With HSE06 hybrid DFT, we obtain for BaSc2S4O12 (space group P-1) a density of 3.146 g/cm³, a mean distance to the nearest neighbour of 1.645 Å, a lattice constant a of 5.198 Å, a lattice constant b of 7.037 Å, a lattice constant c of 7.937 Å and a mean distance from the S site to its 3 nearest neighbours of 1.524 Å.
Calculations on CrWN2 (space group R3m) (all spins aligned parallel) with r2SCAN-L yield a net magnetic moment of 0.61 μB/atom.
Calculations on UFeS3 (space group Cmcm) (+2.4% strain along the [001] axis, no transverse cell relaxation) with DFT (PBEsol) yield a mean distance to the nearest neighbour of 2.387 Å, a shortest distance from Fe to its first shell of neighbours of 2.297 Å and a longest distance from Fe to its first shell of neighbours of 2.299 Å.
Calculations on ZrNi5Ag2 (space group I4/mmm) with DFT (PBEsol) yield a formation energy of -0.10 eV/atom.
Calculations on Ga3Al2P4Sb (space group R3m) ((11-20)-plane biaxial strain: -2.25%) with SevenNet-0 (machine-learned potential) yield an energy relative to the unstrained cell of 8.113 meV/atom and a mean in-plane stress, positive in tension of -2.631 GPa.
With SevenNet-l3i5 (machine-learned potential), we obtain for ordered Hf0.5Zr0.5Ni2 (space group F-43m) a shear modulus (Hill average) of 51.96 GPa, a Young's modulus (Hill average) of 142.0 GPa, an elastic constant C11 of 232.1 GPa, an elastic constant C12 of 150.4 GPa, an elastic constant C44 of 61.08 GPa and a Poisson's ratio (Hill average) of 0.367.
Calculations on Zr3SSe3Te2 (space group P3m1) (+1.2% biaxial strain in the (0001) plane) with DFT-LDA yield a density of states within about 0.2 eV of the Fermi level of 0.234 states/eV per atom.
Calculations on ordered Al0.625Ga0.375As (space group Pmm2) with M11 yield a computed smallest direct gap of 5.729 eV.
With DFT (PBEsol), we obtain for CrTl (space group Fd-3m) a volume of 20.1 Å³/atom.
Calculations on Sc4PtCdAlGa (space group R3m) with r2SCAN meta-GGA yield a volume of 19.5 Å³/atom.
Calculations on V2MnSn5Si (space group C2) with SCAN yield a computed band gap of 0.00 eV.
Calculations on MnPd4Cu3Ni (space group Fmm2) (at 2 gigapascals) with r2SCAN meta-GGA yield a computed band gap of 0.00 eV.